DFT results

[DFT-r2SCAN] YNiAl3 in Pnma: longest distance from Y to its first shell of neighbours = 3.331 Å
[DFT-r2SCAN] Y₂S₃ in Fddd, No. 70, biaxial ε∥ = -2%, (001) plane: longest distance from Y to its first shell of neighbours = 2.757 Å, strain normal to the (001) plane = 1.194 %
[DFT-r2SCAN] YAlGeO5 in Pbam: longest distance from Y to its first shell of neighbours = 2.488 Å
[DFT-r2SCAN] Y₄Co₂Sn₅ in C2/m, No. 12, biaxial ε∥ = -0.5%, (010) plane: longest distance from Y to its first shell of neighbours = 3.919 Å, strain normal to the (010) plane = 0.408 %
[DFT-r2SCAN] Y₂Pt in Pnma, No. 62, biaxial ε∥ = -2%, (100) plane: longest distance from Y to its first shell of neighbours = 3.059 Å, strain normal to the (100) plane = 2.233 %
[DFT-r2SCAN] YSn₂ in Cmcm, No. 63, biaxial ε∥ = -1.2%, (001) plane: longest distance from Y to its first shell of neighbours = 3.428 Å, strain normal to the (001) plane = 0.835 %
[DFT-r2SCAN] Y₄In₂O in P2₁/m, No. 11, biaxial ε∥ = +2%, (001) plane: longest distance from Y to its first shell of neighbours = 2.225 Å, strain normal to the (001) plane = -1.718 %
[DFT-HSE06] Y₃GaO₆ in Cmc2₁, No. 36, biaxial ε∥ = +1%, (001) plane: longest distance from Y to its first shell of neighbours = 2.592 Å, strain normal to the (001) plane = -0.561 %